Computed values

[r2SCAN] Nb3Co3Ge2Si (P-62m): net magnetic moment μ = 0.3 μB per atom
[HSE06] Li₂C₂N₂TeSe (P3m1): calculated E_g (direct) = 4.066 eV
[PBEsol+DMFT] Mo2IrCo5 (Amm2): max. long-lived d moment (PM state) = 0.379 μB, largest instantaneous d-shell magnetic moment = 1.772 μB, quasiparticle mass enhancement factor m*/m_b = 1.567
[r2SCAN] Ni₅PtCoFe (Pmm2) (remark: doubtful: it includes the strain energy of another functional's geometry): formation energy from the elements = -0.1 eV/atom